Calculations on a neutral Zn vacancy (site 3 of 3) in HgZn3Se2Te2 (Pmm2) (32-atom cell) with SCAN (remark: doubtful) yield a net spin moment of the cell of 0.300 μB and a largest spin moment on one atom of 0.155 μB.

With DFT-PBEsol, we obtain for In5NP3As (Imm2) a shear modulus (Hill average) of 31.47 GPa, a Young's modulus (Hill average) of 82.47 GPa, a Poisson's ratio (Hill average) of 0.310, a Vickers hardness (empirical estimate) of 4.751 GPa, a longitudinal speed of sound in a polycrystal of 4.635 km/s and a transverse speed of sound in a polycrystal of 2.430 km/s.